DFT results

DFT (PBEsol) run on CoPdB₂ (space group Amm2, orthorhombic) finished: ΔHf = -0.2 eV/atom
WC run on ZrTi₅Ga₂N₂ (space group Amm2, orthorhombic) (remark: doubtful: it includes the strain energy of another functional's geometry) finished: ΔHf = -1.2 eV/atom
hybrid DFT (HSE06) run on BGa₃P₃Sb (space group P3m1, trigonal) (remark: doubtful: it includes the strain energy of another functional's geometry) finished: ΔHf = -0.1 eV/atom
DFT (PBEsol) run on CoPtGe (space group F4̄3m, cubic) finished: ΔHf = -0.2 eV/atom
DFT (PBEsol) run on CdPbSSe (space group R3m, rhombohedral) finished: ΔHf = -0.4 eV/atom
DFT (PBEsol) run on PdCuGa₂ (space group Fm3̄m, cubic) finished: ΔHf = -0.3 eV/atom
MS-PBEl run on SnTi₂Se₆ (space group R3̄, rhombohedral) (remark: doubtful: it includes the strain energy of another functional's geometry) finished: ΔHf = -0.8 eV/atom
DFT (PBEsol) run on Ga₃AlO₆ (space group R3̄, rhombohedral) finished: ΔHf = -2.2 eV/atom
rev-vdW-DF2 run on NaHF (space group C2/m, monoclinic) finished: ΔHf = -1.8 eV/atom
DFT (r2SCAN) run on chalcopyrite CuGaSe₂ finished: ΔHf = -0.6 eV/atom [measured: formation enthalpy = -316.6 kJ/mol]
DFT-LDA run on Rb₂K₂BeAsP (space group R3m, rhombohedral) finished: ΔHf = -0.4 eV/atom
DFT (r2SCAN) run on YNiGe (space group P63/mmc) (remark: doubtful: it relaxed to a cell whose proportions differ from the given one's by over 8%) finished: ΔHf = -0.8 eV/atom
DFT-LDA run on Mo5Ge2Si3 (space group P4/mmm) (remark: doubtful: it includes the strain energy of another functional's geometry) finished: ΔHf = -0.1 eV/atom
PET-OMAD-S (machine-learned potential) run on HfZrPd₂Cu₂Al₂ (space group P4̄m2, tetragonal) finished: ΔHf = -0.6 eV/atom
DFT (r2SCAN) run on InAl₂P₃ (space group Pmn2₁, orthorhombic) finished: ΔHf = -0.6 eV/atom
optB88-vdW run on TiMoS₃Se (space group P3m1, trigonal) finished: ΔHf = -1.1 eV/atom
DFT (PBEsol) run on stannite Cu2ZnGeSe4 (space group I-42m) finished: ΔHf = -0.3 eV/atom
PET-OMAD-S+D3(BJ) (machine-learned potential) run on CuC₂N₃ (space group Cmcm, orthorhombic) finished: ΔHf = 0.3 eV/atom
vdW-DF2 run on Mg2Au3Zn3 (space group Amm2) (remark: doubtful: it includes the strain energy of another functional's geometry) finished: ΔHf = -0.2 eV/atom
DFT-LDA run on scheelite-type CaMoO₄ finished: ΔHf = -2.9 eV/atom [measured: formation enthalpy = -1546 kJ/mol (tetragonal, 298 K)]
MS-PBEl run on BSiGeP (space group Cc, monoclinic) finished: ΔHf = -0.1 eV/atom
DFT (PBEsol) run on Sn₇Pb (space group P4̄3m, cubic) finished: ΔHf = 0.0 eV/atom
hybrid DFT (HSE06) run on CdHg4SSe4 (space group I-4m2) finished: ΔHf = -0.4 eV/atom
PET-OMat-S (machine-learned potential) run on LaCuBi₂ (space group P4/nmm, tetragonal) finished: ΔHf = -0.5 eV/atom